Relaxed structures from a DFT study of interstitial F at the As core of the 90° Shockley partial in GaAs (F-43m)

They can include metastable forms and reference structures, such as a clean host or a free molecule. Learned potentials proposed many of the starting structures, and made any amorphous part.

The defect in the dipole's cell (As288FGa288, net moment 1 μB), relaxed in r2SCAN:
577
Lattice="19.6274 -19.6999 0.0151 21.968 19.6999 -0.0305 0 0 16.0337" pbc="T T T"
As 22.622 -13.539 0.006
Ga 17.999 -12.713 0.01
As 17.97 -10.251 0.006
As 10.979 -10.237 0.012
Ga 20.288 -9.434 0.005
As 20.326 -6.975 0.006
As 27.204 -6.99 0.003
Ga 22.643 -6.152 0.004
Ga 29.507 -6.195 0.023
Ga 8.598 -6.118 0.013
Ga 15.705 -6.14 0
As 8.508 -3.658 0.015
As 22.766 -3.692 0.003
As 29.562 -3.742 0.022
Ga 3.814 -2.868 0.01
Ga 18.191 -2.869 0.002
Ga 25.088 -2.861 0.001
As 18.529 -0.424 0.001
Ga 1.106 0.415 0.018
As 35.438 2.834 0.007
As 21.144 2.87 -0.003
As 14.357 3.001 -0.006
Ga 23.477 3.707 -0.005
Ga 37.754 3.703 -0.009
Ga 16.644 3.753 -0.001
As 30.595 6.13 0.013
As 16.712 6.186 0.007
As 23.585 6.162 -0.003
Ga 19.008 6.991 -0.001
Ga 25.917 6.974 0
Ga 32.934 6.977 -0.016
As 12.135 9.412 -0.009
As 19.027 9.436 0.003
As 25.95 9.436 -0.004
Ga 14.43 10.212 0.031
Ga 21.324 10.265 -0.007
Ga 28.275 10.262 0.007
As 21.284 12.718 -0.01
As 28.249 12.728 -0.009
Ga 16.696 13.453 -0.014
Ga 23.587 13.542 -0.015
As 23.48 15.997 -0.025
Ga 18.854 16.801 -0.019
As 3.458 -0.416 0.067
Ga 7.903 0.414 0.062
Ga 30.559 3.65 0.058
As 14.404 12.65 0.078
Ga 31.87 -2.999 0.227
Ga 13.894 0.619 0.258
As 32.459 -0.622 0.726
Ga 11.636 0.615 1.316
As 34.779 -0.684 1.631
Ga 12.179 -6.053 1.943
As 12.24 -3.568 1.856
Ga 24.329 0.422 1.932
As 10.969 2.934 1.899
Ga 8.702 7.013 1.948
As 16.983 -16.842 2.007
Ga 19.276 -15.995 2.012
As 19.166 -13.539 2.01
As 26.044 -13.505 1.989
Ga 14.475 -12.737 2.012
Ga 21.469 -12.717 2.008
As 14.47 -10.254 2.006
As 21.439 -10.261 2.006
As 28.307 -10.258 1.992
Ga 30.617 -9.505 2.005
Ga 9.817 -9.386 2.025
Ga 16.803 -9.431 2.012
Ga 23.74 -9.433 2.007
As 30.606 -7.079 2.012
As 16.843 -6.962 2.018
As 23.772 -6.981 2.007
As 9.83 -6.894 2.013
Ga 19.179 -6.152 2.012
Ga 26.077 -6.17 2.004
As 5.027 -3.671 2.023
As 19.306 -3.692 2.017
As 26.176 -3.715 2.002
Ga 35.119 -3.086 2.017
Ga 21.644 -2.859 2.003
Ga 28.477 -2.897 2.018
Ga 14.681 -2.815 1.981
As 28.916 -0.466 1.96
As 21.97 -0.411 1.984
Ga 17.495 0.42 2.028
Ga 39.247 0.387 2.041
As 4.237 2.872 1.997
As 17.717 2.873 2.005
As 24.64 2.87 1.987
Ga 34.119 3.625 2.002
Ga 20.024 3.7 2.003
Ga 27.018 3.666 1.999
Ga 6.489 3.757 1.96
Ga 13.214 3.823 1.973
As 27.091 6.138 1.999
As 34.099 6.115 1.976
As 13.271 6.24 2.005
As 20.131 6.154 2.003
Ga 29.438 6.947 2.037
Ga 15.577 6.987 2.012
Ga 22.44 6.987 2.002
As 15.583 9.421 2.028
As 22.475 9.444 2
As 29.463 9.436 2.011
Ga 17.875 10.241 2.009
Ga 24.79 10.269 1.999
As 17.836 12.685 2.008
As 24.764 12.73 1.993
Ga 20.12 13.529 1.995
Ga 27.08 13.567 1.998
As 20.009 15.977 1.986
Ga 22.287 16.814 1.976
As 21.962 19.267 1.978
Ga 32.887 -6.285 2.126
Ga 7.346 -2.799 2.06
As 15.197 -0.4 2.063
Ga 4.643 0.426 2.059
As 31.682 2.856 2.09
As 7.031 -0.345 2.199
As 32.841 -3.854 2.263
Ga 31.254 0.468 2.589
As 11.758 -0.363 3.651
F 33.126 0.821 3.681
Ga 35.086 0.515 3.78
Ga 11.182 -2.758 3.914
As 37.948 -0.426 3.92
Ga 27.674 0.384 3.867
Ga 9.858 3.808 3.929
As 9.847 6.236 3.945
As 20.437 -16.832 4.013
Ga 22.723 -15.995 4.016
As 15.672 -13.552 4.009
As 22.615 -13.546 4.012
Ga 17.991 -12.722 4.011
Ga 24.904 -12.722 4.007
As 10.981 -10.252 4.023
As 17.97 -10.261 4.011
As 24.863 -10.278 4.009
Ga 27.158 -9.48 4
Ga 13.306 -9.386 4.003
Ga 20.288 -9.443 4.01
As 20.327 -6.985 4.01
As 27.156 -7.049 4.009
As 13.326 -6.896 3.982
Ga 29.465 -6.334 4.015
Ga 22.641 -6.155 4.007
Ga 15.682 -6.11 4.019
Ga 8.673 -6.007 4.024
As 29.445 -3.923 4.005
As 36.275 -3.771 4.036
As 22.76 -3.7 4.003
As 15.779 -3.643 4.03
As 8.698 -3.497 4.028
Ga 3.786 -2.882 4.016
Ga 18.162 -2.85 4.018
Ga 25.076 -2.876 3.996
As 3.452 -0.426 4.014
As 25.36 -0.424 3.964
Ga 1.125 0.411 3.991
Ga 20.872 0.421 4.02
As 28.157 2.818 4.022
As 14.29 2.878 3.961
As 21.156 2.871 4.003
As 35.404 2.923 3.971
As 7.575 2.996 3.987
Ga 16.586 3.69 4.004
Ga 23.491 3.701 3.994
Ga 37.762 3.681 3.969
As 16.684 6.143 4.014
As 23.599 6.163 4
Ga 12.138 7.021 4.006
Ga 18.986 6.963 4.006
Ga 25.931 6.985 4.001
Ga 32.939 6.956 4.003
As 12.13 9.446 4.012
As 19.015 9.413 4.008
As 25.972 9.456 3.999
Ga 14.44 10.201 4.04
Ga 21.312 10.252 4.004
Ga 28.302 10.301 4.007
As 21.275 12.706 3.999
As 28.307 12.786 3.996
Ga 16.694 13.486 4.021
Ga 23.575 13.532 3.994
As 23.459 15.984 3.984
Ga 18.882 16.887 3.977
As 18.517 -0.406 4.071
Ga 14.059 0.41 4.053
Ga 30.575 3.62 4.13
As 30.596 6.108 4.073
As 14.425 12.628 4.082
Ga 31.643 -3.027 4.281
Ga 8.062 0.609 4.273
As 31.059 -0.648 4.871
Ga 10.317 0.607 5.339
As 28.776 -0.654 5.79
Ga 39.225 0.378 5.854
As 10.944 2.928 5.91
As 16.957 -16.85 6.007
Ga 19.259 -16.007 6.013
As 19.155 -13.548 6.017
As 26.043 -13.503 6.024
Ga 14.506 -12.706 6.012
Ga 21.46 -12.728 6.018
As 21.427 -10.273 6.017
As 28.309 -10.259 6.004
As 14.485 -10.235 6.003
Ga 23.727 -9.45 6.011
Ga 30.611 -9.482 6.033
Ga 9.817 -9.391 6.028
Ga 16.815 -9.425 6.013
As 30.604 -7.054 6.042
As 16.855 -6.964 6.009
As 23.748 -7.003 6.015
As 9.829 -6.9 6.026
Ga 19.188 -6.153 6.013
Ga 26.051 -6.215 6.015
Ga 12.176 -6.055 6.006
As 26.105 -3.774 6.016
As 5.003 -3.699 6.012
As 19.316 -3.697 6.009
As 12.23 -3.565 6.004
Ga 28.4 -3.057 5.998
Ga 35.089 -2.953 6.007
Ga 21.653 -2.865 6.01
Ga 7.312 -2.821 6.012
As 34.781 -0.499 5.952
As 21.988 -0.419 6.014
Ga 4.477 0.423 6.044
Ga 24.314 0.434 5.99
As 4.233 2.881 6.008
As 17.698 2.867 6.012
As 24.624 2.879 6.006
Ga 13.235 3.722 5.973
Ga 20.019 3.689 6.005
Ga 26.984 3.689 5.996
Ga 34.218 3.702 6.016
Ga 6.497 3.759 6.017
As 20.126 6.147 6.01
As 13.258 6.167 5.994
As 27.081 6.154 6.011
As 34.147 6.165 6.01
Ga 8.707 7.005 5.966
Ga 15.557 6.964 6.019
Ga 22.439 6.976 6.004
Ga 29.422 6.977 6.047
As 15.576 9.403 6.04
As 22.472 9.434 6.006
As 29.457 9.454 6.021
Ga 17.873 10.221 6.013
Ga 24.788 10.256 6.003
As 17.845 12.663 6.011
As 24.755 12.715 5.997
Ga 20.12 13.534 6
Ga 27.069 13.545 5.995
As 20.01 15.985 5.981
Ga 22.29 16.824 5.989
As 21.975 19.279 5.961
Ga 32.901 -6.289 6.097
Ga 14.642 -2.786 6.056
As 6.768 -0.406 6.095
Ga 17.331 0.423 6.07
As 31.906 2.809 6.147
As 32.872 -3.859 6.183
As 14.934 -0.335 6.197
Ga 32.546 0.413 6.479
As 10.195 -0.391 7.655
Ga 10.823 -2.784 7.915
As 25.493 -0.424 7.947
As 38.247 -0.434 7.948
Ga 27.884 0.409 7.909
Ga 35.951 0.395 7.869
Ga 9.873 3.777 7.929
As 20.43 -16.828 8.019
Ga 22.719 -15.995 8.024
As 15.678 -13.536 8.02
As 22.621 -13.539 8.021
Ga 17.997 -12.714 8.023
Ga 24.902 -12.679 8.016
As 17.968 -10.252 8.022
As 10.979 -10.247 8.036
As 24.878 -10.237 8.017
Ga 13.314 -9.418 8.012
Ga 20.286 -9.436 8.022
Ga 27.183 -9.437 8.009
As 20.322 -6.977 8.023
As 27.203 -6.991 8.019
As 13.355 -6.942 7.99
Ga 22.639 -6.155 8.021
Ga 29.509 -6.201 8.041
Ga 8.598 -6.118 8.031
Ga 15.704 -6.142 8.017
As 36.234 -3.798 8.003
As 8.508 -3.659 8.032
As 15.83 -3.684 8.014
As 22.758 -3.695 8.021
As 29.567 -3.746 8.035
Ga 3.814 -2.868 8.027
Ga 18.191 -2.87 8.019
Ga 25.078 -2.866 8.017
As 18.532 -0.425 8.018
Ga 1.107 0.415 8.021
Ga 20.858 0.421 8
As 35.44 2.829 8
As 7.628 2.886 7.999
As 21.145 2.869 8.012
As 28.187 2.85 7.982
As 14.357 3.001 8.01
Ga 23.479 3.705 8.009
Ga 37.755 3.703 7.988
Ga 16.644 3.753 8.016
As 30.6 6.105 8.044
As 9.841 6.208 7.965
As 16.711 6.187 8.023
As 23.585 6.16 8.013
Ga 12.14 6.983 7.996
Ga 19.008 6.991 8.015
Ga 25.917 6.972 8.015
Ga 32.935 6.963 8.013
As 12.135 9.412 8.007
As 19.027 9.436 8.02
As 25.95 9.435 8.013
Ga 14.432 10.207 8.046
Ga 21.324 10.265 8.01
Ga 28.275 10.262 8.025
As 21.284 12.719 8.005
As 28.249 12.728 8.009
Ga 16.693 13.464 8.007
Ga 23.586 13.542 8.003
As 23.479 15.997 7.992
Ga 18.855 16.802 7.988
As 3.459 -0.416 8.084
Ga 7.903 0.414 8.079
Ga 30.595 3.614 8.087
As 14.407 12.644 8.09
Ga 31.88 -3.008 8.242
Ga 13.895 0.619 8.275
As 32.435 -0.622 8.773
Ga 11.636 0.615 9.332
As 34.742 -0.618 9.748
As 12.241 -3.569 9.873
As 10.97 2.934 9.915
As 16.981 -16.819 10.018
Ga 19.284 -15.988 10.025
As 19.168 -13.535 10.025
As 26.045 -13.504 10.006
Ga 14.47 -12.749 10.026
Ga 21.472 -12.715 10.024
As 14.466 -10.264 10.023
As 21.439 -10.26 10.023
As 28.308 -10.257 10.009
Ga 30.617 -9.506 10.022
Ga 9.817 -9.389 10.044
Ga 16.8 -9.436 10.029
Ga 23.74 -9.433 10.024
As 30.609 -7.081 10.03
As 16.84 -6.967 10.035
As 23.769 -6.982 10.024
As 9.83 -6.896 10.031
Ga 19.177 -6.155 10.029
Ga 26.075 -6.175 10.02
Ga 12.179 -6.055 9.96
As 5.027 -3.67 10.039
As 19.303 -3.694 10.035
As 26.167 -3.719 10.019
Ga 35.112 -3.038 10.024
Ga 21.641 -2.86 10.022
Ga 28.473 -2.933 10.034
Ga 14.681 -2.815 9.998
As 28.791 -0.476 9.974
As 21.966 -0.412 10.004
Ga 17.497 0.419 10.045
Ga 24.321 0.424 9.954
Ga 39.28 0.427 9.975
As 4.237 2.873 10.013
As 17.717 2.873 10.021
As 24.638 2.871 10.004
Ga 34.156 3.568 10.013
Ga 20.024 3.698 10.019
Ga 27.015 3.666 10.011
Ga 6.489 3.758 9.977
Ga 13.214 3.823 9.99
As 27.089 6.137 10.015
As 34.1 6.073 10.004
As 13.271 6.24 10.021
As 20.131 6.152 10.019
Ga 8.703 7.013 9.965
Ga 15.578 6.986 10.029
Ga 22.44 6.986 10.018
As 15.583 9.42 10.046
As 22.475 9.443 10.016
As 29.463 9.433 10.028
Ga 17.875 10.24 10.025
Ga 24.79 10.269 10.015
As 17.836 12.686 10.024
As 24.764 12.73 10.009
Ga 20.121 13.525 10.011
Ga 27.08 13.569 10.014
As 20.008 15.977 9.996
Ga 22.288 16.814 9.993
As 21.973 19.272 9.994
Ga 32.895 -6.3 10.137
Ga 7.346 -2.798 10.077
As 15.199 -0.401 10.079
Ga 4.645 0.428 10.074
As 31.706 2.771 10.149
Ga 29.438 6.943 10.052
As 7.032 -0.344 10.216
As 32.859 -3.872 10.266
Ga 31.037 0.393 10.491
As 11.758 -0.363 11.666
Ga 11.182 -2.757 11.931
As 38.089 -0.428 11.926
Ga 27.649 0.402 11.93
Ga 35.7 0.411 11.874
Ga 9.859 3.808 11.946
As 20.438 -16.824 12.03
Ga 22.727 -15.991 12.033
As 15.676 -13.545 12.027
As 22.617 -13.542 12.029
Ga 17.997 -12.721 12.028
Ga 24.907 -12.719 12.024
As 10.982 -10.261 12.039
As 17.971 -10.26 12.028
As 24.866 -10.274 12.026
Ga 27.161 -9.476 12.017
Ga 13.305 -9.391 12.019
Ga 20.289 -9.442 12.027
As 20.328 -6.984 12.027
As 27.16 -7.044 12.026
As 13.325 -6.9 11.999
Ga 29.47 -6.331 12.033
Ga 22.642 -6.155 12.026
Ga 15.682 -6.112 12.036
Ga 8.673 -6.005 12.04
As 29.462 -3.917 12.025
As 36.242 -3.769 12.05
As 22.761 -3.699 12.022
As 15.778 -3.644 12.047
As 8.699 -3.496 12.044
Ga 3.788 -2.88 12.032
Ga 18.16 -2.851 12.036
Ga 25.077 -2.877 12.02
As 3.455 -0.424 12.03
As 25.346 -0.423 11.993
Ga 1.134 0.423 12.005
Ga 20.871 0.421 12.04
As 28.15 2.828 12.041
As 14.29 2.877 11.977
As 21.154 2.871 12.02
As 35.417 2.855 12.003
As 7.575 2.996 12.004
Ga 16.587 3.69 12.021
Ga 23.488 3.701 12.011
Ga 37.755 3.695 11.988
As 16.684 6.142 12.032
As 9.847 6.236 11.962
As 23.597 6.163 12.016
Ga 32.941 6.943 12.018
Ga 12.139 7.021 12.023
Ga 18.986 6.961 12.022
Ga 25.928 6.985 12.016
As 12.131 9.445 12.03
As 19.016 9.411 12.023
As 25.971 9.456 12.015
Ga 21.313 10.25 12.021
Ga 28.3 10.304 12.02
As 21.276 12.705 12.015
As 28.307 12.788 12.011
Ga 16.693 13.482 12.036
Ga 23.577 13.53 12.01
As 23.46 15.985 12
Ga 18.857 16.819 11.995
As 18.516 -0.407 12.089
Ga 14.059 0.41 12.069
Ga 30.576 3.611 12.146
As 30.596 6.1 12.084
Ga 14.442 10.197 12.059
As 14.425 12.625 12.102
Ga 31.672 -3.04 12.269
Ga 8.062 0.61 12.29
As 31.15 -0.637 12.802
Ga 10.317 0.607 13.355
As 28.85 -0.619 13.795
As 34.781 -0.476 13.919
Ga 39.265 0.418 13.942
As 10.944 2.928 13.927
As 16.959 -16.826 14.03
Ga 19.269 -15.998 14.034
As 19.16 -13.542 14.036
As 26.044 -13.502 14.042
Ga 14.508 -12.705 14.033
Ga 21.466 -12.723 14.035
As 21.431 -10.267 14.034
As 28.31 -10.257 14.022
As 14.485 -10.235 14.02
Ga 9.817 -9.388 14.038
Ga 16.816 -9.425 14.031
Ga 23.732 -9.443 14.028
As 16.855 -6.964 14.026
As 23.757 -6.994 14.032
As 9.829 -6.897 14.04
Ga 19.189 -6.153 14.03
Ga 26.062 -6.202 14.032
Ga 12.176 -6.055 14.022
As 26.129 -3.756 14.033
As 5.004 -3.699 14.028
As 19.316 -3.696 14.027
As 12.229 -3.565 14.02
Ga 28.43 -3.025 14.012
Ga 21.654 -2.865 14.029
Ga 35.083 -2.942 14.037
Ga 7.312 -2.82 14.028
As 21.987 -0.418 14.036
Ga 24.313 0.434 14.022
As 4.234 2.882 14.025
As 17.698 2.867 14.029
As 24.617 2.881 14.023
Ga 13.235 3.722 13.989
Ga 20.018 3.689 14.022
Ga 26.974 3.693 14.016
Ga 6.497 3.76 14.034
As 20.126 6.147 14.027
As 13.259 6.167 14.011
As 27.078 6.158 14.027
As 34.154 6.154 14.021
Ga 8.708 7.006 13.983
Ga 15.558 6.964 14.037
Ga 22.439 6.975 14.021
As 22.473 9.433 14.022
As 29.455 9.46 14.031
Ga 17.874 10.217 14.027
Ga 24.788 10.255 14.019
As 17.846 12.659 14.023
As 24.755 12.715 14.013
Ga 20.122 13.529 14.018
Ga 27.07 13.545 14.01
As 20.009 15.986 14.005
Ga 22.292 16.822 14.004
As 21.99 19.283 13.974
Ga 30.612 -9.479 14.05
As 30.607 -7.051 14.061
Ga 32.902 -6.283 14.116
Ga 14.641 -2.786 14.073
As 6.767 -0.405 14.112
Ga 4.478 0.425 14.063
Ga 17.329 0.424 14.087
Ga 34.237 3.688 14.05
Ga 29.417 6.985 14.053
As 15.576 9.404 14.06
As 32.869 -3.851 14.202
As 14.933 -0.335 14.213
As 31.906 2.828 14.165
Ga 32.553 0.442 14.488
As 10.195 -0.391 15.672
Ga 35.971 0.407 15.845
Ga 10.823 -2.783 15.931
Ga 9.873 3.777 15.946
As 20.431 -16.827 16.04
Ga 22.72 -15.995 16.042
As 15.68 -13.534 16.041
Ga 24.903 -12.678 16.034
As 24.879 -10.236 16.034
Ga 13.316 -9.413 16.028
Ga 27.183 -9.435 16.025
As 13.356 -6.939 16.006
As 36.237 -3.811 16.016
As 15.83 -3.683 16.03
As 25.519 -0.422 15.963
As 38.258 -0.432 15.984
Ga 20.854 0.423 16.019
Ga 27.929 0.4 15.963
As 7.628 2.886 16.016
As 28.175 2.851 15.994
As 9.841 6.208 15.982
Ga 12.14 6.983 16.013
